Q: What does DFT-r2SCAN give for CuAl (Cmcm)?
A: The plasma frequency along the a axis is 9.1 eV, the Drude plasma frequency along b is 6.7 eV and the plasma energy along the c axis is 8.6 eV.

Task: estimate the DFT-r2SCAN result for Sc3MgZn4 (I4/mmm).
Answer: plasma frequency along the a axis 3.4 eV and plasma energy along the c axis 3.6 eV

Task: estimate the DFT-r2SCAN result for NbV2C2 (R-3m).
Answer: plasma frequency 4.8 eV, root-mean-square Fermi velocity 0.44 ×10⁶ m/s, spin-summed density of states at the Fermi energy 0.50 per eV per atom, λ 0.39, transport electron-phonon coupling constant 0.42 and λtr-weighted median phonon energy 32 meV

Q: What does DFT-r2SCAN give for CsCl-type ScRh?
A: The plasma frequency is 4.5 eV, the root-mean-square Fermi velocity is 0.70 ×10⁶ m/s, the spin-summed density of states at the Fermi energy is 0.26 per eV per atom, the λ is 0.06, the transport electron-phonon coupling constant is 0.07 and the λtr-weighted median phonon energy is 19 meV.

Task: estimate the DFT-r2SCAN result for ZrRhSi (Pnma).
Answer: plasma frequency 3.1 eV, root-mean-square Fermi velocity 0.31 ×10⁶ m/s, logarithmic moment ωln of the Eliashberg function 19 meV, ħω̄_2 23 meV, Eliashberg function moment 2∫ω α²F(ω) dω 300 meV² and median phonon energy weighted by α²F(ω)/ω 18 meV

Q: What does PBEsol + SOC give for FeB-type hafnium monosilicide?
A: The plasma frequency along the a axis is 2.4 eV, the Drude plasma frequency along b is 2.5 eV and the plasma energy along the c axis is 2.3 eV.

Task: estimate the DFT-r2SCAN result for AlTi4N3 (P63/mmc).
Answer: plasma frequency 1.7 eV, root-mean-square Fermi velocity 0.30 ×10⁶ m/s, spin-summed density of states at the Fermi energy 0.13 per eV per atom, λ 0.12, transport electron-phonon coupling constant 0.14 and λtr-weighted median phonon energy 34 meV

Q: What does DFT-r2SCAN give for LuNiSi2 (Cmcm)?
A: The plasma frequency is 4.9 eV, the root-mean-square Fermi velocity is 0.68 ×10⁶ m/s, the spin-summed density of states at the Fermi energy is 0.32 per eV per atom, the λ is 0.39, the transport electron-phonon coupling constant is 0.39 and the λtr-weighted median phonon energy is 19 meV.